First-principles data

TM gives Ag3Br4Cl [Cm] (remark: doubtful: it includes the strain energy of another functional's geometry) an alloy formation enthalpy from the C2/m parent compounds Ag3Cl5 and Ag3Br5 of 0.787 meV atom⁻¹.